Calculated properties

monoclinic ZrO2 (P21/c), C on O's site next to C on O's site, charge +1, spin 1/2, on the O site with 3 Zr at a mean 2.09 Å and the O site with 3 Zr at a mean 2.09 Å, about C1 symmetry, nucleus: Zr with 5 O at 2.09 to 2.20 Å and 2 C at 2.24 to 2.33 Å, 2.33 Å from the atom with the most spin
functional: HSE06
remark: hardly checked against measurements for such a metal; much of the isotropic part may be the PAW potential's error; the isotropic part is numerically unsure by about 3 MHz; the orbital term is left out, and may be large; the isotropic part lacks core polarization
⁹¹Zr isotropic hyperfine coupling constant: 31.4 MHz

HZO (HfZrO4) (#7), La_Hf–F_O center, polar orthorhombic phase, Hf and Zr in alternate (001) planes, charge +1, spin 1/2, on the O site with 1 Hf and 2 Zr at a mean 2.11 Å, about C1 symmetry, nucleus: Zr with 7 O at 2.01 to 2.35 Å, 2.11 Å from the atom with the most spin
functional: r2SCAN on HSE06 geometries
remark: a lower, rearranged state exists; the isotropic part is numerically unsure by about 3 MHz; the isotropic part lacks core polarization; in a test radical the isotropic part was over 25% off the all-electron value
⁹¹Zr isotropic hyperfine coupling constant: 11.7 MHz